When interstitial O next to a vacancy of Zr in Al3Zr [I4/mmm] (D023 structure) is calculated with r2SCAN, the relaxation volume in a 200-site supercell is 0.6 Å3, the d$_{min}$(defect–Al) is 1.81 Å, the separation between the O defect and the vacancy center is 1.75 Å and the Bader net charge of the oxygen atom forming the defect is -1.85 e.
We ran r2SCAN on N on O's site next to Sn on Ga's site in β-Ga2O3 [C2/m] (in its lowest form at each charge) (remark: not checked against measurements) and found that its relaxation volume of the defect with charge 0 is 9.1 Å3, its formation energy sensitivity to equibiaxial tensile strain in the (001) plane for the defect with charge 0, ∂E$_{form}$/∂ε is -154 meV/% and its strain derivative of the defect formation energy under uniaxial tension along [100], charge state 0 is -41 meV/%.
We ran HSE06 on a defect pair of a substitutional yttrium impurity at the aluminum site and a vacancy on the aluminum sublattice in θ-aluminum(III) oxide (most stable configuration on the diffusion path) (remark: a rival form or path lies close; not checked against measurements) and found that its relaxation volume ΔV$_{rel}$ of the -3 charge state, Fermi energy at the valence band edge is 12.0 Å3 and its relaxation volume in charge state -3 with the Fermi level at the conduction band minimum is -9.9 Å3.
When a defect pair of a substitutional carbon impurity at the boron site and a substitutional oxygen impurity at the nitrogen site in c-boron nitride (charge-state-specific ground-state geometry) is calculated with HSE06 (remark: not checked against measurements), the relaxation volume ΔV$_{rel}$ of the -1 charge state, Fermi energy at the valence band edge is 6.0 Å3, the relaxation volume in charge state -1 with the Fermi level at the conduction band minimum is 5.5 Å3, the minimum dE_f/dε over defect orientations for biaxial tensile strain in the (001) plane, q = -1, E$_{F}$ at the VBM is -341 meV/%, the largest (most positive) strain derivative of the formation energy among defect orientations, (001) biaxial tension, charge state -1, Fermi level at the valence band maximum is -27 meV/%, the dE_f/dε for uniaxial stress ∥ [110] (ε > 0 in tension, q = -1, E$_{F}$ = E$_{VBM}$, min. over orientations) is -245 meV/% and the upper limit over orientations of the formation energy vs. tensile strain slope, uniaxial stress along [110], charge -1, Fermi energy at the valence band edge is 72 meV/%.
When carbon at an interstitial site in rhombohedral perovskite lanthanum aluminium oxide (most stable configuration on the diffusion path) is calculated with HSE06 (remark: rough, as the host's stress is far from linear; a rival form or path lies close; not checked against measurements), the relaxation volume ΔV$_{rel}$ of the -2 charge state, Fermi energy at the valence band edge is 19.2 Å3 and the relaxation volume in charge state -2 with the Fermi level at the conduction band minimum is 22.1 Å3.
We ran DD-r2SCAN on Mg on Ga's site next to a vacancy of As in zinc-blende GaAs [F-43m] (in its lowest form at each charge) (remark: the spin is unsure) and found that its relaxation volume ΔV$_{rel}$ of the -2 charge state, Fermi energy at the valence band edge is -19.2 Å3, its relaxation volume in charge state -2 with the Fermi level at the conduction band minimum is -55.7 Å3, its minimum dE_f/dε over defect orientations for biaxial tensile strain in the (001) plane, q = -2, E$_{F}$ at the VBM is 34 meV/%, its largest (most positive) strain derivative of the formation energy among defect orientations, (001) biaxial tension, charge state -2, Fermi level at the valence band maximum is 239 meV/%, its dE_f/dε for uniaxial stress ∥ [110] (ε > 0 in tension, q = -2, E$_{F}$ = E$_{VBM}$, min. over orientations) is -15 meV/% and its upper limit over orientations of the formation energy vs. tensile strain slope, uniaxial stress along [110], charge -2, Fermi energy at the valence band edge is 141 meV/%.
When interstitial C next to interstitial N in 4H-SiC [P63mc] (in its lowest form at each charge) is calculated with HSE06 (remark: not checked against measurements), the relaxation volume ΔV$_{rel}$ of the -1 charge state, Fermi energy at the valence band edge is 19.4 Å3, the relaxation volume in charge state -1 with the Fermi level at the conduction band minimum is 19.0 Å3, the strain derivative of the defect formation energy, dE_f/dε, for biaxial tension in the (001) plane, q = -1, E$_{F}$ at the VBM is -540 meV/%, the dE_f/dε for uniaxial stress ∥ [100] (ε > 0 in tension, q = -1, E$_{F}$ = E$_{VBM}$, min. over orientations) is -412 meV/% and the upper limit over orientations of the formation energy vs. tensile strain slope, uniaxial stress along [100], charge -1, Fermi energy at the valence band edge is -86 meV/%.
We ran r2SCAN on N on O's site next to N on O's site in HfZrO4 [Pc] (an ordered alloy, in its lowest form at each charge) (remark: not checked against measurements) and found that its relaxation volume ΔV$_{rel}$ of the +3 charge state, Fermi energy at the valence band edge is 11.8 Å3 and its relaxation volume in charge state +3 with the Fermi level at the conduction band minimum is 18.1 Å3.
When Hg on Sn's site in rutile SnO2 [P42/mnm] (in its lowest form at each charge) is calculated with HSE06 (remark: not checked against measurements), the relaxation volume ΔV$_{rel}$ of the +1 charge state, Fermi energy at the valence band edge is 1.0 Å3 and the relaxation volume in charge state +1 with the Fermi level at the conduction band minimum is 9.8 Å3.
We ran r2SCAN on diffusion of interstitial argon in AlMo$_{3}$ [Pm-3n, #223] (rate-limiting transition state for 3D diffusion, Ar with 1 Al and 4 Mo neighbors) (remark: rough, from a coarse k-mesh) and found that its relaxation volume ΔV$_{rel}$ is 23.4 Å3.
When diffusion of interstitial chlorine in tungsten silicide [I4/mmm, #139] (transition state (highest barrier) for (001) in-plane diffusion, Cl surrounded by 2 Si and 3 W, host Si off its lattice positions) is calculated with r2SCAN (remark: rough, from a coarse k-mesh), the relaxation volume ΔV$_{rel}$ is 26.6 Å3.
When a defect pair of a substitutional indium impurity at the gallium site and hydrogen at an interstitial site in hexagonal gallium mononitride (charge-state-specific ground-state geometry) is calculated with HSE06 (remark: not checked against measurements), the relaxation volume ΔV$_{rel}$ of the +1 charge state, Fermi energy at the valence band edge is 10.5 Å3, the relaxation volume in charge state +1 with the Fermi level at the conduction band minimum is 16.6 Å3, the strain derivative of the defect formation energy, dE_f/dε, for biaxial tension in the (001) plane, q = +1, E$_{F}$ at the VBM is -208 meV/%, the dE_f/dε for uniaxial stress ∥ [100] (ε > 0 in tension, q = +1, E$_{F}$ = E$_{VBM}$, min. over orientations) is -102 meV/% and the upper limit over orientations of the formation energy vs. tensile strain slope, uniaxial stress along [100], charge +1, Fermi energy at the valence band edge is -55 meV/%.
When a defect pair of a substitutional carbon impurity at the oxygen site and a substitutional germanium impurity at the zirconium site in m-zirconium(IV) oxide (charge-state-specific ground-state geometry) is calculated with r2SCAN (remark: not checked against measurements), the relaxation volume ΔV$_{rel}$ of the +4 charge state, Fermi energy at the valence band edge is 4.2 Å3, the relaxation volume in charge state +4 with the Fermi level at the conduction band minimum is 4.7 Å3, the strain derivative of the defect formation energy, dE_f/dε, for biaxial tension in the (001) plane, q = +4, E$_{F}$ at the VBM is -54 meV/% and the formation energy change per unit tensile strain under [100] uniaxial stress, q = +4, E$_{F}$ at the valence band maximum is 41 meV/%.
When P trapped at a vacancy of Al in Ni3Al [Pm-3m] (P next to 12 Ni) is calculated with r2SCAN (remark: run without spin, though r2SCAN would give the crystal moments; rough, from a coarse k-mesh), the relaxation volume ΔV$_{rel}$ is -2.6 Å3.
We ran r2SCAN on Cr on Zn's site in zinc-blende ZnS [F-43m] (in its lowest form at each charge) (remark: not checked against measurements) and found that its relaxation volume ΔV$_{rel}$ of the -1 charge state, Fermi energy at the valence band edge is 3.0 Å3, its relaxation volume in charge state -1 with the Fermi level at the conduction band minimum is -6.3 Å3, its strain derivative of the defect formation energy, dE_f/dε, for biaxial tension in the (001) plane, q = -1, E$_{F}$ at the VBM is -12 meV/% and its formation energy change per unit tensile strain under [110] uniaxial stress, q = -1, E$_{F}$ at the valence band maximum is -6 meV/%.
We ran r2SCAN on bromine at an interstitial site in CuAu-I ordered GaInAs$_{2}$ (atomically ordered alloy, minimum-energy site along the migration pathway) (remark: not checked against measurements) and found that its relaxation volume ΔV$_{rel}$ of the -1 charge state, Fermi energy at the valence band edge is 26.8 Å3 and its relaxation volume in charge state -1 with the Fermi level at the conduction band minimum is 11.4 Å3.
When Al on C's site next to N on C's site in C [Fd-3m] (in its lowest form at each charge) is calculated with HSE06, the relaxation volume ΔV$_{rel}$ of the +1 charge state, Fermi energy at the valence band edge is 9.3 Å3, the relaxation volume in charge state +1 with the Fermi level at the conduction band minimum is 10.1 Å3, the minimum dE_f/dε over defect orientations for biaxial tensile strain in the (001) plane, q = +1, E$_{F}$ at the VBM is -516 meV/%, the largest (most positive) strain derivative of the formation energy among defect orientations, (001) biaxial tension, charge state +1, Fermi level at the valence band maximum is -461 meV/%, the dE_f/dε for uniaxial stress ∥ [110] (ε > 0 in tension, q = +1, E$_{F}$ = E$_{VBM}$, min. over orientations) is -278 meV/% and the upper limit over orientations of the formation energy vs. tensile strain slope, uniaxial stress along [110], charge +1, Fermi energy at the valence band edge is -207 meV/%.
We ran DD-r2SCAN on a defect pair of a substitutional germanium impurity at the silicon site and a vacancy on the silicon sublattice in α-quartz silicon(IV) oxide (charge-state-specific ground-state geometry) (remark: depends on the cell's size; not checked against measurements) and found that its relaxation volume of the defect with charge 0 is -5.2 Å3, its formation energy sensitivity to equibiaxial tensile strain in the (001) plane for the defect with charge 0, ∂E$_{form}$/∂ε is -92 meV/%, its dE_f/dε for uniaxial stress ∥ [100] (ε > 0 in tension, q = 0, min. over orientations) is -100 meV/% and its maximum ∂E$_{form}$/∂ε over orientations, uniaxial tension along [100] with lateral relaxation, charge state 0 is 43 meV/%.
When a defect pair of a substitutional zirconium impurity at the yttrium site and a vacancy on the oxygen sublattice in cubic yttrium sesquioxide [Ia-3, #206] (charge-state-specific ground-state geometry) is calculated with HSE06 (remark: not checked against measurements), the relaxation volume of the defect with charge 0 is -3.1 Å3.
When O on N's site next to Zr on Al's site in wurtzite AlN [P63mc] (in its lowest form at each charge) is calculated with DD-r2SCAN (remark: the spin is unsure; not checked against measurements), the relaxation volume of the defect with charge 0 is 9.1 Å3, the formation energy sensitivity to equibiaxial tensile strain in the (001) plane for the defect with charge 0, ∂E$_{form}$/∂ε is -277 meV/%, the dE_f/dε for uniaxial stress ∥ [100] (ε > 0 in tension, q = 0, min. over orientations) is -119 meV/% and the maximum ∂E$_{form}$/∂ε over orientations, uniaxial tension along [100] with lateral relaxation, charge state 0 is -58 meV/%.
When a defect pair of a substitutional beryllium impurity at the gallium site and hydrogen at an interstitial site in cubic gallium(III) antimonide (charge-state-specific ground-state geometry) is calculated with r2SCAN (remark: not checked against measurements), the relaxation volume of the defect with charge 0 is -1.7 Å3, the formation energy sensitivity to equibiaxial tensile strain in the (001) plane for the defect with charge 0, ∂E$_{form}$/∂ε is 6 meV/%, the dE_f/dε for uniaxial stress ∥ [110] (ε > 0 in tension, q = 0, min. over orientations) is -4 meV/% and the maximum ∂E$_{form}$/∂ε over orientations, uniaxial tension along [110] with lateral relaxation, charge state 0 is 10 meV/%.
We ran r2SCAN on a defect pair of a substitutional lutetium impurity at the hafnium site and copper at an interstitial site in m-hafnium(IV) oxide (charge-state-specific ground-state geometry) (remark: not checked against measurements) and found that its relaxation volume of the defect with charge 0 is 11.0 Å3, its formation energy sensitivity to equibiaxial tensile strain in the (001) plane for the defect with charge 0, ∂E$_{form}$/∂ε is -196 meV/% and its strain derivative of the defect formation energy under uniaxial tension along [100], charge state 0 is -66 meV/%.
When diffusion of interstitial iodine in AlIr [Pm-3m, #221] (highest-lying saddle configuration for diffusion in 3D, iodine neighboured by 3 Al and 5 Ir, host aluminum dislodged from lattice sites) is calculated with r2SCAN (remark: the real crystal is probably full of vacancies, unlike this ideal one; rough, from a coarse k-mesh), the relaxation volume ΔV$_{rel}$ is 43.8 Å3.
When a defect pair of a substitutional aluminum impurity at the silicon site and a substitutional carbon impurity at the silicon site in β-trisilicon tetranitride (charge-state-specific ground-state geometry) is calculated with HSE06 (remark: not checked against measurements), the relaxation volume of the defect with charge 0 is -0.2 Å3.
When zinc at an interstitial site in cubic boron monoarsenide [F-43m, #216] (most stable configuration on the diffusion path) is calculated with PBEsol (remark: not checked against measurements), the relaxation volume ΔV$_{rel}$ of the +2 charge state, Fermi energy at the valence band edge is 16.1 Å3 and the relaxation volume in charge state +2 with the Fermi level at the conduction band minimum is 13.9 Å3.
When a defect pair of a substitutional aluminum dopant and hydrogen at an interstitial site in α-germanium (charge-state-specific ground-state geometry) is calculated with HSE06, the relaxation volume of the defect with charge 0 is 12.3 Å3, the minimum dE_f/dε over defect orientations for biaxial tensile strain in the (001) plane, charge state 0 is -74 meV/%, the largest (most positive or least negative) strain derivative of the formation energy among defect orientations, (001) biaxial tension, q = 0 is -70 meV/%, the dE_f/dε for uniaxial stress ∥ [110] (ε > 0 in tension, q = 0, min. over orientations) is -44 meV/% and the maximum ∂E$_{form}$/∂ε over orientations, uniaxial tension along [110] with lateral relaxation, charge state 0 is -28 meV/%.
We ran HSE06 on a defect pair of a substitutional chlorine impurity at the selenium site and a substitutional nitrogen impurity at the selenium site in zinc-blende ZnSe (charge-state-specific ground-state geometry) (remark: not checked against measurements) and found that its relaxation volume of the defect with charge 0 is -24.4 Å3, its minimum dE_f/dε over defect orientations for biaxial tensile strain in the (001) plane, charge state 0 is 62 meV/%, its largest (most positive or least negative) strain derivative of the formation energy among defect orientations, (001) biaxial tension, q = 0 is 89 meV/%, its dE_f/dε for uniaxial stress ∥ [110] (ε > 0 in tension, q = 0, min. over orientations) is 14 meV/% and its maximum ∂E$_{form}$/∂ε over orientations, uniaxial tension along [110] with lateral relaxation, charge state 0 is 52 meV/%.
We ran HSE06 on a substitutional technetium impurity at the indium site in zinc-blende indium monophosphide (charge-state-specific ground-state geometry) and found that its relaxation volume ΔV$_{rel}$ of the +2 charge state, Fermi energy at the valence band edge is -7.6 Å3, its relaxation volume in charge state +2 with the Fermi level at the conduction band minimum is 20.8 Å3, its strain derivative of the defect formation energy, dE_f/dε, for biaxial tension in the (001) plane, q = +2, E$_{F}$ at the VBM is 30 meV/% and its formation energy change per unit tensile strain under [110] uniaxial stress, q = +2, E$_{F}$ at the valence band maximum is 15 meV/%.
We ran r2SCAN on I trapped at a vacancy of Ti in TiSi2 [Cmcm] (I next to 10 Si and 3 Ti, one Si atom moved from its own site to a site of Ti) (remark: rough, from a coarse k-mesh) and found that its relaxation volume ΔV$_{rel}$ is 18.7 Å3.
When titanium at an interstitial site in zinc-blende aluminium arsenide (most stable configuration on the diffusion path) is calculated with r2SCAN (remark: not checked against measurements), the relaxation volume ΔV$_{rel}$ of the +1 charge state, Fermi energy at the valence band edge is 9.1 Å3 and the relaxation volume in charge state +1 with the Fermi level at the conduction band minimum is 6.0 Å3.
We ran r2SCAN on a defect pair of a vacancy on the tellurium sublattice and hydrogen at an interstitial site in cubic zinc telluride (charge-state-specific ground-state geometry) (remark: not checked against measurements) and found that its relaxation volume ΔV$_{rel}$ of the +1 charge state, Fermi energy at the valence band edge is -0.4 Å3, its relaxation volume in charge state +1 with the Fermi level at the conduction band minimum is 15.8 Å3, its minimum dE_f/dε over defect orientations for biaxial tensile strain in the (001) plane, q = +1, E$_{F}$ at the VBM is -25 meV/%, its largest (most positive) strain derivative of the formation energy among defect orientations, (001) biaxial tension, charge state +1, Fermi level at the valence band maximum is 52 meV/%, its dE_f/dε for uniaxial stress ∥ [110] (ε > 0 in tension, q = +1, E$_{F}$ = E$_{VBM}$, min. over orientations) is -16 meV/% and its upper limit over orientations of the formation energy vs. tensile strain slope, uniaxial stress along [110], charge +1, Fermi energy at the valence band edge is 68 meV/%.
We ran DD-r2SCAN on a defect pair of a substitutional cadmium impurity at the gallium site and a vacancy on the gallium sublattice in zinc-blende gallium monophosphide [F-43m, #216] (charge-state-specific ground-state geometry) (remark: the pair may not be bound; not checked against measurements) and found that its relaxation volume ΔV$_{rel}$ of the -4 charge state, Fermi energy at the valence band edge is -0.8 Å3, its relaxation volume in charge state -4 with the Fermi level at the conduction band minimum is 10.6 Å3, its minimum dE_f/dε over defect orientations for biaxial tensile strain in the (001) plane, q = -4, E$_{F}$ at the VBM is -2 meV/%, its largest (most positive) strain derivative of the formation energy among defect orientations, (001) biaxial tension, charge state -4, Fermi level at the valence band maximum is 19 meV/%, its dE_f/dε for uniaxial stress ∥ [110] (ε > 0 in tension, q = -4, E$_{F}$ = E$_{VBM}$, min. over orientations) is -3 meV/% and its upper limit over orientations of the formation energy vs. tensile strain slope, uniaxial stress along [110], charge -4, Fermi energy at the valence band edge is 14 meV/%.